Simulation summary

## SiMe3(NHSiMe3) adsorbed on bare AlN(10-10), non-dissociative adsorption, θ = 0.59 nm⁻²
r²SCAN+rVV10 results
remark: at best metastable, as a reacted form is lower in r2SCAN+rVV10
closest bonding distance of adsorbate N to surface Al: 2.09 angstrom
shortest H···acceptor distance in an N-H···N hydrogen bond from the adsorbate: 2.01 angstrom
maximum adsorption-induced Si–N bond length change: 0.085 angstrom
maximum adsorption-induced N–H bond length change: 0.045 angstrom
maximum adsorption-induced C–H bond length change: 0.018 angstrom

## aniline adsorbed on bare α-Al2O3(0001), coverage 0.73 per nm², intact
r²SCAN+rVV10 results
closest bonding distance of adsorbate N to surface Al: 2.03 angstrom
maximum adsorption-induced C–N bond length change: 0.054 angstrom
largest change in C–C bond distance upon adsorption: 0.013 angstrom
maximum adsorption-induced N–H bond length change: 0.010 angstrom